Calculated properties

With HSE06 on r2SCAN geometries, we obtain for a Zn atom (bonded to 4 O; 3.91 Å from the defect) at an O vacancy holding two H (charge +2; as one H on metal and a hydroxyl; the missing O was bonded to 4 Zn; nearest metals Zn at 1.7 Å, Zn at 2.0 Å, Zn at 2.2 Å, Zn at 2.6 Å and In at 3.1 Å) in a-In-Zn-O (cation ratio In:Zn = 1:5) (remark: such values missed their lab check; a learned potential made the glass; includes a lasting rearrangement of the glass) a ⁶⁷Zn quadrupole coupling constant (C_Q) of -13.9 MHz.
Calculations on the B_C–F_i center in 4H-SiC (4H polytype, charge +2, on the C site with 4 Si at 1.89 Å, atom: F with 1 B at 1.41 Å and 1 Si at 1.85 Å, part of the defect) with r2SCAN ΔSCF (remark: such values missed their lab check, which had only other elements) yield a F 1s binding energy minus that of fluorine substituting for carbon in charge state +1 of 1.62 eV, an initial-state F 1s binding-energy shift with respect to the F_C defect with charge +1 of 1.61 eV and a F 1s XPS shift due to final-state effects (referenced to fluorine substituting for carbon in the +1 charge state) of 0.01 eV.